DFT results

| compound | symmetry | case | theory | remark | total energy with respect to the P31c structure [meV per atom] |
|---|---|---|---|---|---|
| beta-trisilicon tetranitride | P63/m, hexagonal | P63/m before relaxation | PBE+D3(BJ) | doubtful: it includes the strain energy of another functional's geometry | -3.99 |